When monoclinic Al4GaP2Sb3 (Cm, No. 8) is calculated with r2SCAN, the electron band mass is 0.34 m_0.